Calculated properties

With DFT (LDA), we obtain for ZrO2, tetragonal, S.G. P42/nmc, 6.25% of cation sites occupied by Ge (clamped to the polar phase's (001) plane at +1% biaxial strain, in its own lowest orientation, one quasi-random Zr30Ge2O64 cell) (remark: the same calculation in r2SCAN+rVV10 missed its lab check; the tetragonal cell is distorted, and is tetragonal only on average) a mean static permittivity (at fixed strain) of 34.1, a static permittivity normal to the film (at fixed strain, with its fourfold axis in the film's plane) of 40.6, a lowest principal static permittivity (at fixed strain) of 19.7, a middle principal static permittivity (at fixed strain) of 36.6 and a highest principal static permittivity (at fixed strain) of 46.0.
With DFT-r2SCAN, we obtain for vacancy-compensated Ba-doped Hf0.5Zr0.5O2 (monoclinic, P21/c) with 6.25% Ba on cation sites and 3.12% vacancies on O sites (clamped to the polar phase's (001) plane at -2% biaxial strain, in its own lowest orientation, one quasi-random Hf15Zr15Ba2O62 cell) (remark: not checked against measurements) a mean static permittivity (at fixed strain) of 18.5, a static permittivity normal to the film (at fixed strain, with its long axis along the film's normal and its twofold axis in the film's plane) of 16.6, a mean optical permittivity of 4.71, a lowest principal static permittivity (at fixed strain) of 15.8, a middle principal static permittivity (at fixed strain) of 19.8 and a highest principal static permittivity (at fixed strain) of 20.0.
With DFT-PBEsol, we obtain for ZrO2 (monoclinic, P21/c) with an overall Al cation-site occupancy of 6.25%, a compensating O-site vacancy fraction of 1.56% and dopants filling in sequence consecutive cation planes parallel to the polar phase's ac plane (stress-free, Zr30Al2O63 cell) a mean static permittivity (at fixed strain) of 20.5, a lowest principal static permittivity (at fixed strain) of 18.0, a middle principal static permittivity (at fixed strain) of 20.9 and a highest principal static permittivity (at fixed strain) of 22.4.
Calculations on Y–Ge co-doped polar o-phase ZrO2 (Pca2_1) with Y on 6.25% and Ge on 3.12% of cation sites, compensated by vacancies on 1.56% of O sites (stress-free, one quasi-random Zr29Y2GeO63 cell) with r2SCAN+rVV10 yield a mean static permittivity (at fixed strain) of 26.6, a static permittivity along the long axis a (at fixed strain) of 21.3, a static permittivity along b (at fixed strain) of 27.1 and a static permittivity along the polar axis c (at fixed strain) of 31.4.